At the DFT (r2SCAN) level, Sr3Pt7Ag2 (R-3m) shows a mean atoms-in-molecules (AIM) basin volume for Sr of 17.1 Å3, a mean atoms-in-molecules (AIM) basin volume for Pt of 21.5 Å3 and a mean atoms-in-molecules (AIM) basin volume for Ag of 17.6 Å3.
At the DFT (r2SCAN) level, Al3Co14Pr2 (R-3m) shows a Pr site magnetic moment without 4f moments of -0.19 μ_B and an Al site magnetic moment without 4f moments of -0.08 μ_B.
According to DFT (r2SCAN), skutterudite Os4NdSb12 has an imaginary part of the interband dielectric function at 3 eV of 21 and an imaginary part of the interband dielectric function at 5 eV of 13.
At the DFT (r2SCAN) level, PtCo5 (Cmmm) shows a C_abs/V of a small sphere in water (400–700 nm) of 13 μm²/μm³ and a C_abs/V of a small sphere in water (700–1350 nm) of 3.4 μm²/μm³.
According to DFT (r2SCAN), YCo9Si2 (I41/amd) has an incompressibility of 164 GPa.
According to DFT (r2SCAN), Al2PdRh (P4/mmm) has an electron occupation of the 4d subshell per rhodium atom of 8.5, a mean energy of the filled rhodium 4d states measured from the Fermi level of -3.46 eV, an electron occupation of the 4d subshell per palladium atom of 9.4, a mean energy of the filled palladium 4d states measured from the Fermi level of -4.23 eV, an electron occupation of the 3p subshell per aluminum atom of 2.1 and a mean energy of the filled aluminum 3p states measured from the Fermi level of -4.62 eV.
At the DFT (r2SCAN) level, orthorhombic BaSi2 (Pnma) shows an electron effective mass of 0.61 m_0.
According to r2SCAN+rVV10, Y5Bi4Te (I4/m) has an optical reflectivity R at 450 nm of 39 %, an optical reflectivity R at 550 nm of 40 %, an optical reflectivity R at 633 nm of 39 % and an optical reflectivity R at 650 nm of 39 %.
At the DFT (r2SCAN) level, Ru4Ca3SrO12 (Pm) shows a total magnetic moment per atom of 0.40 μ_B/atom.
At the r2SCAN+rVV10 level, TlCs3As2 (Ibam) shows a mean atoms-in-molecules (AIM) basin volume for Cs of 41.2 Å3, a mean atoms-in-molecules (AIM) basin volume for Tl of 26.5 Å3 and a mean atoms-in-molecules (AIM) basin volume for As of 43.8 Å3.
At the DFT (r2SCAN) level, Cd2SrBaO2S2 (P3m1) shows a ΔEf of -1.90 eV atom⁻¹.
At the DFT (r2SCAN) level, RuZrCa2O6 (P21/c) shows a resistivity–mean free path product along the worst axis of 321 ×10⁻¹⁶ Ω m² and a current spin polarisation P of -100 %.
According to DFT (r2SCAN), CoMnTe (F-43m) has a real permittivity ε′ at 633 nm of 11 and an imaginary part of the dielectric constant at a wavelength of 633 nm of 12.
According to DFT (r2SCAN), Ti2RhSi2 (P4/mbm) (remark: metallic, and in good metals electrons carry most of the heat) has a Pugh's ductility index (B/G) of 1.50, a longitudinal wave speed cL of 7.69 km/s, a shear wave velocity of 4.57 km/s, a Debye sound velocity vD of 5.06 km/s, a characteristic Debye temperature Θ of 617 K and a κph,min of 1.6 W/(m·K).
According to DFT (r2SCAN), Cu2Bi2O2TeS (P4mm) has an average QTAIM charge of Bi of 1.73 e, an average QTAIM charge of Cu of 0.37 e, an average QTAIM charge of O of -1.24 e, an average QTAIM charge of Te of -0.72 e and an average QTAIM charge of S of -1.02 e.
At the DFT (r2SCAN) level, Zn3HgS4 (Pmn21) shows a single-crystal elastic constant C44 of 24.4 GPa, a single-crystal elastic constant C55 of 24.5 GPa and a single-crystal elastic constant C66 of 27.4 GPa.